DFT results

Task: estimate the TM result for a La substitutional on Y (La$_{Y}$) in C1 Fe1 Y1 in P4$_2$/mmc, no. 131 (1 out of 8).
Answer: density of states within about 0.4 eV of the Fermi level 0.784 states/eV per atom, spin polarisation near the Fermi level -30.13 %, net spin moment of the cell 8.51 μB and largest spin moment on one atom 1.298 μB

Task: estimate the r2SCAN+D3(BJ) result for an As substitutional on O (As$_{O}$) (site 2 of 3) in Ruddlesden–Popper Sr$_3$V$_2$O$_7$ (1 out of 28) (remark: doubtful: the cells may be in different spin or electronic states, so their differences needn't come from the stated change).
Answer: density of states within about 0.4 eV of the Fermi level 0.224 states/eV per atom

Task: estimate the DFT (r2SCAN) result for the neutral Rh vacancy (V$_{Rh}$) (site 1 of 3) in Rh5 Sn1 in Cmmm, no. 65 (periodic cell with 36 atoms).
Answer: density of states within about 0.4 eV of the Fermi level 1.183 states/eV per atom

Task: estimate the HSEsol result for Ir1 Sc1 Sn1 in P4/nmm, no. 129.
Answer: density of states within about 0.4 eV of the Fermi level 0.213 states/eV per atom

Q: What does WC give for Mg1 Rh4 Ti1 Zn2 in P4/mmm, no. 123?
A: The density of states within about 0.4 eV of the Fermi level is 0.434 states/eV per atom.

Task: estimate the hybrid DFT (HSE06) result for Pb substituting for As in Cu3AsTe4 in Pmn21 (1 in 4).
Answer: density of states within about 0.4 eV of the Fermi level 0.203 states/eV per atom

Q: What does DFT (PBEsol) give for a neutral interstitial H atom (H$_{i}$) in Co1 Pd6 Zn1 in P4/mmm, no. 123 (periodic cell with 32 atoms)?
A: The density of states within about 0.4 eV of the Fermi level is 1.064 states/eV per atom, the spin polarisation near the Fermi level is -32.54 %, the net spin moment of the cell is 12.24 μB and the largest spin moment on one atom is 2.066 μB.

Task: estimate the SOGGA result for the neutral Ni vacancy (V$_{Ni}$) in Ni4 P2 Ta1 in P4$_2$/mnm, no. 136 (periodic cell with 28 atoms).
Answer: density of states within about 0.4 eV of the Fermi level 0.660 states/eV per atom